Calculated properties

Calculations on HfO₂ in the tetragonal P42/nmc phase with 12.5% cerium substitution on the cation sublattice (epitaxially strained to the (001) plane of the polar phase at -2% biaxial strain, in its own lowest-energy orientation, single Hf₂₈Ce₄O₆₄ SQS) with r2SCAN+rVV10 (remark: the tetragonal cell is distorted, and is tetragonal only on average; the cell is held, and may deform if free) yield a mean Born effective charge on Ce atoms of 5.39 e, a mean Born effective charge on Hf atoms of 5.28 e and a mean Born effective charge on O atoms of -2.65 e.